In experiments on ZrSiSe (P4/nmm), the density is 5.98 g/cm³ (tetragonal, X-ray density). We ran r2SCAN+rVV10 on zirconium silicon selenide (P4/nmm, no. 129) and found that its crystallographic density D_x is 5.92 g/cc, its energy relative to competing phases is -109 meV atom⁻¹, its cohesive energy is 5.72 eV/atom and its electronic DOS g(E_F) is 0.09 per eV per atom.
When Th2CPo (R-3m) is calculated with r2SCAN+rVV10, the crystallographic density D_x is 11.13 g/cc, the energy relative to competing phases is -86 meV atom⁻¹, the cohesive energy is 6.53 eV/atom and the electronic DOS g(E_F) is 0.18 per eV per atom.
We ran r2SCAN+rVV10 on Cs₂Mo₃Sb₃ (P6̄m2, no. 187) and found that its crystallographic density D_x is 5.94 g/cc, its energy relative to competing phases is 51 meV atom⁻¹, its cohesive energy is 3.77 eV/atom and its electronic DOS g(E_F) is 0.60 per eV per atom.
As measured, Sr(N3)2 (Fddd) has a density of 2.73 g/cm³. When strontium diazide (I4₁/amd, no. 141) is calculated with r2SCAN meta-GGA, the crystallographic density D_x is 2.60 g/cc and the cohesive energy is 4.48 eV/atom.
We ran r2SCAN meta-GGA on KNaTe (Pnma, no. 62) and found that its crystallographic density D_x is 3.09 g/cc, its energy relative to competing phases is -39 meV atom⁻¹ and its cohesive energy is 2.61 eV/atom.
We ran r2SCAN+rVV10 on caesium selenocyanate (P4/nmm, no. 129) and found that its crystallographic density D_x is 3.42 g/cc, its energy relative to competing phases is 160 meV atom⁻¹ and its cohesive energy is 4.44 eV/atom.
When TiTa2C2 (P-3m1) is calculated with r2SCAN meta-GGA, the crystallographic density D_x is 11.56 g/cc, the cohesive energy is 7.90 eV/atom and the electronic DOS g(E_F) is 0.396 per eV per atom.
We ran r2SCAN+rVV10 on K2(N3)Cl (R-3m) and found that its crystallographic density D_x is 1.83 g/cc, its energy relative to competing phases is 33 meV atom⁻¹ and its cohesive energy is 3.82 eV/atom.
In experiments on BeTe (F-43m), the cohesive energy is 661 kJ/mol, or 3.43 eV per atom (heats of formation). In experiments on BeTe (zincblende, F-43m), the density is 5.09 g/cm³ (calculated density). We ran r2SCAN meta-GGA on beryllium telluride (P6₃mc, no. 186) and found that its crystallographic density D_x is 5.01 g/cc, its energy relative to competing phases is -463 meV atom⁻¹ and its cohesive energy is 3.50 eV/atom.
When BiTe₄Y (P4/nmm, no. 129) is calculated with r2SCAN+rVV10, the crystallographic density D_x is 7.38 g/cc, the energy relative to competing phases is 80 meV atom⁻¹, the cohesive energy is 3.56 eV/atom and the electronic DOS g(E_F) is 0.31 per eV per atom.
When Ir2TaGa (I4/mmm) is calculated with DFT (PBEsol), the crystallographic density D_x is 17.80 g/cc and the electronic DOS g(E_F) is 0.23 per eV per atom.
When CuI₄K₃ (I4̄3m, no. 217) is calculated with r2SCAN+rVV10, the crystallographic density D_x is 4.01 g/cc, the energy relative to competing phases is 56 meV atom⁻¹ and the cohesive energy is 2.85 eV/atom.
When As₂KPdTl (Cmcm, no. 63) is calculated with r2SCAN+rVV10, the crystallographic density D_x is 6.18 g/cc and the cohesive energy is 3.13 eV/atom.
As measured, SnO2 (P42/mnm) has a cohesive energy of 4.7714 eV per atom (standard enthalpy of atomisation at 298 K). As measured, SnO2 (cassiterite, P42/mnm) has a density of 6.992 g/cm³ (X-ray density). We ran r2SCAN meta-GGA on α-PbO2-type stannic oxide and found that its crystallographic density D_x is 7.03 g/cc, its energy relative to competing phases is 17 meV atom⁻¹ and its cohesive energy is 4.83 eV/atom.
We ran r2SCAN+rVV10 on AsMnTl (P4/nmm, no. 129) and found that its crystallographic density D_x is 7.83 g/cc, its energy relative to competing phases is 14 meV atom⁻¹ and its cohesive energy is 3.25 eV/atom.
When AsHgO₄Zn (P1̄, no. 2) is calculated with r2SCAN+rVV10, the crystallographic density D_x is 6.85 g/cc, the energy relative to competing phases is 9 meV atom⁻¹ and the cohesive energy is 3.70 eV/atom.
We ran r2SCAN meta-GGA on CuKTe₃Th (Cmcm, no. 63) and found that its crystallographic density D_x is 5.89 g/cc, its energy relative to competing phases is -26 meV atom⁻¹ and its cohesive energy is 4.09 eV/atom.
Experimentally, Rb2O (Fm-3m) has a density of 4 g/cm³. When antifluorite dirubidium oxide is calculated with rev-vdW-DF2, the crystallographic density D_x is 4.03 g/cc and the energy relative to competing phases is -123 meV atom⁻¹.
We ran r2SCAN meta-GGA on In₃Li₂ (P4/mmm, no. 123) and found that its crystallographic density D_x is 5.65 g/cc, its cohesive energy is 2.35 eV/atom and its electronic DOS g(E_F) is 0.355 per eV per atom.
When Be₄Ir₄OsPt (P4/mmm, no. 123) is calculated with r2SCAN meta-GGA, the crystallographic density D_x is 17.15 g/cc, the energy relative to competing phases is 4 meV atom⁻¹, the cohesive energy is 6.28 eV/atom and the electronic DOS g(E_F) is 0.33 per eV per atom.
When ClOTl₃ (Pm3̄m, no. 221) is calculated with HSE06 hybrid DFT, the crystallographic density D_x is 7.50 g/cc and the energy relative to competing phases is 304 meV atom⁻¹.
When CdPdPrZn₃ (R3m, no. 160) is calculated with r2SCAN meta-GGA, the crystallographic density D_x is 8.45 g/cc and the electronic DOS g(E_F) is 0.51 per eV per atom.
When KO₃Pa (Pnma, no. 62) is calculated with r2SCAN+rVV10, the crystallographic density D_x is 6.50 g/cc, the energy relative to competing phases is -64 meV atom⁻¹ and the cohesive energy is 6.66 eV/atom.
We ran r2SCAN+rVV10 on Mg(BF4)F (C2/c) and found that its crystallographic density D_x is 2.75 g/cc, its energy relative to competing phases is 17 meV atom⁻¹ and its cohesive energy is 5.21 eV/atom.
We ran DFT (PBEsol) on AcBaPt₂Sb₂ (P3̄m1, no. 164) and found that its crystallographic density D_x is 9.96 g/cc and its electronic DOS g(E_F) is 0.26 per eV per atom.
In the lab, KS2Sb (C2/c) shows a density of 3.26 g/cm³ (monoclinic, X-ray density). We ran r2SCAN+rVV10 on KS₂Sb (C2/c, no. 15) and found that its crystallographic density D_x is 3.26 g/cc and its cohesive energy is 3.34 eV/atom.
When RbNaTa2O6 (Amm2) is calculated with r2SCAN meta-GGA, the crystallographic density D_x is 7.39 g/cc and the cohesive energy is 6.33 eV/atom.
We ran r2SCAN+rVV10 on BaPbSr (Pnma, no. 62) and found that its crystallographic density D_x is 5.76 g/cc, its energy relative to competing phases is -20 meV atom⁻¹ and its cohesive energy is 3.18 eV/atom.
When AuLaPb₂ (P4/nmm, no. 129) is calculated with DFT (PBE), the crystallographic density D_x is 10.94 g/cc, the energy relative to competing phases is 52 meV atom⁻¹, the cohesive energy is 3.80 eV/atom and the electronic DOS g(E_F) is 0.54 per eV per atom.
When AlPmSi (I4₁md, no. 109) is calculated with r2SCAN meta-GGA, the crystallographic density D_x is 5.20 g/cc, the energy relative to competing phases is -90 meV atom⁻¹ and the electronic DOS g(E_F) is 0.06 per eV per atom.
We ran r2SCAN meta-GGA on O₅TaV (Cc, no. 9) and found that its crystallographic density D_x is 5.17 g/cc, its energy relative to competing phases is 31 meV atom⁻¹ and its cohesive energy is 6.64 eV/atom.
We ran r2SCAN meta-GGA on BaHg₂O₂ (C2/m, no. 12) and found that its crystallographic density D_x is 7.86 g/cc, its energy relative to competing phases is 42 meV atom⁻¹ and its cohesive energy is 3.11 eV/atom.